Calculated properties

HSE06 on r2SCAN+rVV10 geometries predicts that ZnO (wurtzite), Mg content 66.7% of cation sites ((0001) film, 0% biaxial strain, Mg32Zn16O48 SQS cell, homogeneous polarization switching via the h-BN-like structure) (remark: not checked against measurements) has a switching barrier of 169.7 meV per formula unit.
r2SCAN predicts that wurtzite ZnO with Ca on 25% of the cation sites ((0001) film at -1% biaxial strain, one quasi-random Zn36Ca12O48 cell) (remark: not checked against measurements) has a static permittivity perpendicular to c (at fixed strain) of 8.29 and a static permittivity along c (at fixed strain) of 9.87.
DD-RSH-CAM predicts that Be_Ga in GaAl7N8 (No. 8) (atomically ordered alloy) (remark: this method missed its lab check) has a transition level above valence band (0/-1) of 1.75 eV and a transition level below conduction band (0/-1) of 4.24 eV.
RPBE on rescaled r2SCAN geometries gives dimolybdenum carbide (No. 60) a formation energy of -0.18 eV/atom. Experiment gives it a formation enthalpy of -52.3 kJ/mol (orthorhombic, 298 K).
ωB97M-V//ωB97X-D3(BJ) gives the breakup of free GeCl(OH)3⁺ into the OH⁺ fragment ion and its neutral partner GeCl(OH)2 (remark: not checked against measurements) a dissociation energy at 0 K of 6.26 eV.
r2SCAN+rVV10 gives a free-standing ZrO2 slab (parent phase: tetragonal P42/nmc, orientation: (112), cation layers: 8) (3.6 × 3.6 × 5.2 Å cell setting, bare surfaces, lateral lattice parameters relaxed, areas from the unrelaxed slab) (remark: not checked against measurements) an energy of the crystal that it was cut from relative to the bulk monoclinic (P21/c) phase of 60.9 meV per cation.
r2SCAN gives vacancy-assisted Ti migration in zirconium nitride (No. 225) (replacing zirconium, with a zirconium-site vacancy as its partner) (remark: this method missed its lab check) an activation energy of diffusion at a fixed vacancy concentration of 3.84 eV.
ωB97M-V//PBE0-D3(BJ) gives the gas-phase reaction Fe(CO)4(SMe2) → Fe(CO)3(SMe2) + CO (remark: this method missed its lab check; unsure, as CCSD(T) disagrees; a ground state's spin is unsure) a bond dissociation enthalpy at 298 K of 113.2 kJ/mol, a Gibbs energy of reaction at 298 K and 1 bar of 54 kJ/mol, a Gibbs energy of reaction at 500 K and 1 bar of 15 kJ/mol and a Gibbs energy of reaction at 700 K and 1 bar of -24 kJ/mol.
RPBE at r2SCAN's lattice gives a nearest-neighbor V_Ga–N_O pair in monoclinic gallium oxide (charge +3, at a 4-fold site of Ga and a 3-fold site of O, C1 but nearly Cs symmetry, local vibrational mode: the 2nd highest of 3) (remark: its lab check passed, but had no case like this; the defect's name may not fit its relaxed structure) a harmonic wavenumber of 988 cm-1.
PBEsol (partly with r2SCAN force constants) + T-matrix and Boltzmann transport gives Ru_Ge in germanium (neutral defects, 1 × 10²⁰ cm⁻³, 300 K, RTA) (remark: the same calculation in r2SCAN missed its lab check; from a small supercell, whose images affect the defect strongly; the host's gap nearly or wholly closes in this functional; sensitive to a small gap between the defect's levels) a phonon frequency (below which 50% of the heat is carried) of 1.0 THz and a phonon mean free path (below which 50% of the heat is carried) of 660 nm.
HISS predicts that a peroxide O-O bond arising from self-trapping of holes (net charge +2) in low-density InGaZnO4 glass (ρ = 5.53 g·cm⁻³) (on atoms within a few Å of an O site at the top of the valence band, originally bonded to Ga at 2.00 Å, Zn at 2.06 Å, In at 2.08 Å, In at 2.16 Å, Fermi level at the conduction band minimum, against the perfect film) (remark: a learned potential made the glass; not checked against measurements, and a related check on crystals missed; one site in one model; includes a lasting rearrangement of the glass) has a formation energy (charge +2) of 4.85 eV.
r2SCAN+rVV10 gives a neutral Sb atom on Si's site in adsorbate-free Si(001)-(2×1) strained biaxially by −1.5% in the surface plane (2.29 nm² slab cell) (remark: this method missed its lab check; may include the trapping of the dopant's carrier) a segregation energy from the ninth atomic layer to the top atomic layer (negative if favourable) of -1.80 eV, a segregation energy from the ninth atomic layer to the second atomic layer (negative if favourable) of -0.48 eV, a segregation energy from the ninth atomic layer to the third atomic layer (between the dimer rows) (negative if favourable) of -0.34 eV, a segregation energy from the ninth atomic layer to the third atomic layer (under a dimer row) (negative if favourable) of -0.19 eV, a segregation energy from the ninth atomic layer to the fourth atomic layer (between the dimer rows) (negative if favourable) of -0.32 eV and a segregation energy from the ninth atomic layer to the fourth atomic layer (under a dimer row) (negative if favourable) of -0.22 eV.
optB88-vdW//rev-vdW-DF2 gives SiH3SiH2 adsorbed on Mo(110) precovered with 5.3 Br per nm² (1.12 nm² cell) (remark: the same calculation in rev-vdW-DF2 missed its lab check on clean surfaces; the layer rearranges into a higher form than its reference, and a lower one may exist; an adsorbed state may be short-lived) a formation energy (against SiH4(g) and H2(g)) of -1.50 eV and a change in adsorption energy from the clean surface (positive if weaker) of 0.59 eV.
r2SCAN predicts that a nearest-neighbor H_i–F_N pair in gallium nitride (charge +1, C1 symmetry, local vibrational mode: the 2nd highest of 4) has an isotope shift of the harmonic wavenumber (D in place of the defect's H) of -272.3 cm-1 and a harmonic H/D wavenumber ratio (D in place of the defect's H) of 1.349.
r2SCAN+rVV10 gives vacancy-compensated Al-doped Pca2₁ HfO2, Al on 6.25% of cation sites and vacancies on 1.56% of O sites ((111) film, εxx = εyy = +2%, single SQS cell (Hf30Al2O63)) a density of 9.960 g/cm³ and an effective polar phonon frequency of 286 cm-1.
ωB97X-D3(BJ) predicts that the abstraction reaction PtCl2(CO)2 + SiCl3 → PtCl(CO)2 + SiCl4 in the gas phase has a Hirshfeld charge on the Pt in the first product of 0.23 e, a Si-Cl distance (new bond in the second product) of 2.02 Å, a Si-Cl Mayer bond order (new bond in the second product) of 1.25 and a Hirshfeld charge on the Si in the second product of 0.34 e.
a collision-limit estimate on r2SCAN-D4//PBE0-D3(BJ) predicts that the gas-phase reaction TaF5(NH3) → TaF5 + NH3 (remark: not checked against measurements) has a log10 of an upper bound on the high-pressure rate constant in s⁻¹ (200 °C) of 3.6, a log10 of an upper bound on the high-pressure rate constant in s⁻¹ (300 °C) of 6.0 and a log10 of an upper bound on the high-pressure rate constant in s⁻¹ (400 °C) of 7.6.
RPBE//r2SCAN+rVV10 gives the etch step (*N)2TiF2 + H2O(g) → (*N)TiF2(OH) + *NH (H2O breaking the Ti-N back bond; once the site has reacted with 1 HF; Ti in place of the reacting Si atom; the site also has a dative bond to *NH2) on (0001) face of beta-Si3N4 carrying 6.0 NH2 and 6.0 NH groups per square nanometer (periodic slab with a lateral area of 1.50 nm²) (remark: r2SCAN+rVV10 missed its lab check on barriers) an activation barrier (from the adsorbed state) of 0.94 eV, a transition-state energy (relative to the separated reactants) of 0.70 eV and a reverse barrier of 0.19 eV.
r2SCAN+rVV10 predicts that the reaction Si-O + NH3 → Si-NH2 + H-O of one molecule with one Si-O bond in amorphous Al2SiO5 network (at a representative 1.57 Å Si–O bond, attacked Si coordinated by 4 O, leaving O by 1 Si and 1 Al, Si–O–Al angle 162°) (remark: a learned potential made the glass; the attacked bond doesn't fully break) has a calculated gap of the cell at Γ (at the transition state) of 4.21 eV and a calculated gap of the cell at Γ (in the product) of 4.63 eV.
transition-state theory on RPBE//r2SCAN+rVV10 gives the reaction BH2* → BH* + H* (decomposition of an adsorbed fragment; the group's H moves to a surface Si atom that is three or more bonds from its site, and its B atom bonds to a surface Si atom that is two bonds from its site) at the two atoms of one dimer (Si-BH2 and Si-H) on otherwise clean Si (001)-2×1 surface with −3.0% in-plane lattice strain (2.22 nm² slab cell) (remark: r2SCAN+rVV10 missed its lab check on barriers; a state with two lone dangling bonds may have a lower, spin-polarized form; the surface rearranged as it relaxed) a log10 of the rate constant of crossing the barrier in s⁻¹ (400 °C) of 1.4, a log10 of the rate constant of crossing the barrier in s⁻¹ (600 °C) of 4.2, a log10 of the rate constant of crossing the barrier in s⁻¹ (800 °C) of 6.0 and a log10 of the rate constant of crossing the barrier in s⁻¹ (1000 °C) of 7.2.
r2SCAN ΔSCF predicts that an O atom (neighbours Ga at 1.86 Å (which has 4 O), Ga at 1.99 Å (4 O), Zn at 2.00 Å (4 O), In at 2.38 Å (5 O); 2.38 Å from the defect) at an O vacancy holding one H (charge +1; as H on metal; the missing O was bonded to 2 In and 1 Ga; nearest metals Ga at 1.8 Å, In at 2.1 Å, In at 2.2 Å, Ga at 3.1 Å and Ga at 3.2 Å) in amorphous In-Ga-Zn-O (In:Ga:Zn = 1:3:2) (remark: not checked against measurements; a learned potential made the glass; without the cell's charged background, about 0.2 eV higher per unit of positive charge) has a core-level O 1s binding-energy shift (relative to its element's mean in the defect-free film) of 0.55 eV.
HSE06 gives Ta_Hf in hafnon (hafnium silicate) (remark: this method missed its lab check on levels) a zero phonon line (hole capture at charge 0) of 4.78 eV, a relaxation energy (hole capture at charge 0) of 0.90 eV, a mean phonon energy (hole capture at charge 0) of 97 meV, a lower bound on the Huang Rhys factor (hole capture at charge 0) of 9.3, a classical barrier to nonradiative capture (hole capture at charge 0) of 4.16 eV and an emission peak if radiative (hole capture at charge 0) of 3.88 eV.
ωB97M-V/SMD//B3LYP-D4 with 12 explicit outer waters gives the aqueous equilibrium [In(NH2OH)2(H2O)4]³⁺ + NH2OH ⇌ [In(NH2OH)3(H2O)3]³⁺ + H2O (ligand, in any protonation state: hydroxylamine) (remark: this method missed its lab check; the method's mean absolute error on like measurements is 1.8 log units) a log10 of the binding constant at 25 °C of 1.1 and a standard Gibbs energy of reaction at 25 °C of -6.4 kJ/mol.
r2SCAN-D4/SMD//B3LYP-D4 gives the reaction of F⁻(aq) with the low-k SiOCH model cluster Si(CH3)3-CH3 that breaks the Si–C bond (adduct-free direct pathway, 1 M etchant, 3 added explicit waters) (remark: this method missed its lab check; B3LYP-D4 and ωB97M-V disagree, so the saddle may be misplaced) a Gibbs energy barrier at 25 °C (largest rise from the reactants or any minimum reached first) of 187.3 kJ/mol and a log10 of the Eyring rate per bond in s⁻¹ (25 °C, 1 mol/L of etchant) of -20.0.